DFT results

Hf0.2Si0.8O2/InGaAs2 stack by r2SCAN (remark: a learned potential made the glass; this method failed its lab check) → insulator density 3.265 g/cm³, insulator's optical permittivity 2.344
amorphous La2Si2O7 on SiGe by r2SCAN (remark: a learned potential made the glass; this method failed its lab check) → insulator density 4.480 g/cm³, insulator's optical permittivity 3.163
Ta2O5/GaP stack by r2SCAN (remark: a learned potential made the glass; this method failed its lab check) → insulator density 6.855 g/cm³, insulator's optical permittivity 3.909
amorphous BTaO4 on monolayer WS2 by r2SCAN (remark: a learned potential made the glass; this method failed its lab check) → insulator density 4.902 g/cm³, insulator's optical permittivity 3.141
amorphous Hf0.9In0.1O1.95 on Si by r2SCAN (remark: a learned potential made the glass; this method failed its lab check) → insulator density 8.815 g/cm³, insulator's optical permittivity 4.135
Ca0.8Zr0.2O1.2/GaN stack by r2SCAN (remark: a learned potential made the glass) → insulator density 3.283 g/cm³, insulator's optical permittivity 3.344
Ta0.7Si0.3O1.43N0.61/InAlAs2 stack by r2SCAN (remark: a learned potential made the glass; this method failed its lab check) → insulator density 6.401 g/cm³, insulator's optical permittivity 4.304
YN0.14O1.29/single-layer WS2 stack by r2SCAN (remark: a learned potential made the glass; this method failed its lab check) → insulator density 4.941 g/cm³, insulator's optical permittivity 4.064
Zn0.8Y0.2O1.1/GaN stack by r2SCAN (remark: a learned potential made the glass) → insulator density 5.317 g/cm³, insulator's optical permittivity 4.023